First-principles data

* clean Cu2O(111) surface, ordered monolayer of the thiol C12H26S (R-SH → RS* + H*, R = dodecyl, H* on a surface anion): BEEF-vdW on rev-vdW-DF2 geometries (remark: this kind of calculation missed its lab check; a non-stoichiometric surface may be more stable; at one density or more, the molecules pull a cation off the surface, and may etch it; at one density or more, includes a rearrangement of the surface) coverage Γ with the lowest energy per adsorbed molecule (3.23 or 4.84) 3.23 molecules/nm²
* bare Cu(100), ordered monolayer of the carboxylic acid C3H6O2 (R-COOH → RCOO* + ½ H2, R = ethyl): BEEF-vdW on rev-vdW-DF2 geometries (remark: this kind of calculation missed its lab check) packing density with the lowest energy per molecule among 3.94, 4.51 and 5.26 4.51 molecules/nm²
* H-passivated Si(111) surface with one H per top-layer Si, ordered monolayer of the alkene C10H20 (Si-H* + R-CH=CH2 → Si-CH2CH2R*, R = octyl): r²SCAN+rVV10 on rev-vdW-DF2 geometries (remark: this kind of calculation missed its lab check) packing density with the lowest energy per molecule among 3.13, 3.91 and 5.21 3.91 molecules/nm²
* bare TiN(100), ordered monolayer of the phosphonic acid C6H7O3P (R-PO(OH)2 → RPO3H* + ½ H2, R = phenyl): optB88-vdW on rev-vdW-DF2 geometries (remark: this kind of calculation missed its lab check) packing density with the lowest energy per molecule among 3.2, 3.74 and 4.48 3.74 molecules/nm²
* bare anatase TiO2(101), ordered monolayer of the phosphonic acid C11H25O3P (R-PO(OH)2 → RPO3H* + H*, R = undecyl, H* on a surface anion): optB88-vdW on rev-vdW-DF2 geometries (remark: this kind of calculation missed its lab check; at one density or more, protons moved, so the layer isn't quite the equation's product) packing density with the lowest energy per molecule among 2.58, 3.45 and 5.17 2.58 molecules/nm²
* clean (-111) surface of monoclinic HfO2, ordered monolayer of the alcohol C4H10O (R-OH → RO* + H*, R = butyl, H* on a surface anion): BEEF-vdW on rev-vdW-DF2 geometries (remark: this kind of calculation missed its lab check; at one density or more, protons moved, so the layer isn't quite the equation's product) coverage Γ with the lowest energy per adsorbed molecule (2.29 or 4.58) 2.29 molecules/nm²
* clean (001) surface of monoclinic WO3, ordered monolayer of the amine C18H39N (R-NH2 → RNH2*, R = octadecyl): BEEF-vdW on rev-vdW-DF2 geometries (remark: this kind of calculation missed its lab check) coverage Γ with the lowest energy per adsorbed molecule (1.84 or 3.69) 3.69 molecules/nm²
* bare Ru(0001), ordered monolayer of the phosphonic acid C6H7O3P (R-PO(OH)2 → RPO3* + H2, R = phenyl): optB88-vdW on rev-vdW-DF2 geometries (remark: this kind of calculation missed its lab check) packing density with the lowest energy per molecule among 3.17, 3.97 and 4.54 3.97 molecules/nm²
* clean gold (111) surface, ordered monolayer of the phosphonic acid C6H7O3P (R-PO(OH)2 → RPO3H* + ½ H2, R = phenyl): optB88-vdW on rev-vdW-DF2 geometries (remark: this kind of calculation missed its lab check; without the herringbone reconstruction) packing density with the lowest energy per molecule among 3.43, 3.92 and 4.58 4.58 molecules/nm²
* clean tungsten (110) surface, ordered monolayer of the phosphonic acid C6H6F9O3P (R-PO(OH)2 → RPO3H* + ½ H2, R = 1H,1H,2H,2H-perfluorohexyl): rev-vdW-DF2 (remark: this kind of calculation missed its lab check) packing density with the lowest energy per molecule among 2.36, 2.83 and 3.54 3.54 molecules/nm²
* bare monoclinic ZrO2(-111), ordered monolayer of the thiol C12H10S (R-SH → RS* + H*, R = biphenyl-4-yl, H* on a surface anion): rev-vdW-DF2 (remark: this kind of calculation missed its lab check; at one density or more, protons moved, so the layer isn't quite the equation's product) coverage Γ with the lowest energy per adsorbed molecule (2.25 or 4.51) 2.25 molecules/nm²
* clean molybdenum (110) surface, ordered monolayer of the thiol C12H10S (R-SH → RS* + ½ H2, R = biphenyl-4-yl): BEEF-vdW on rev-vdW-DF2 geometries (remark: this kind of calculation missed its lab check) packing density with the lowest energy per molecule among 3.58, 4.09 and 4.77 4.09 molecules/nm²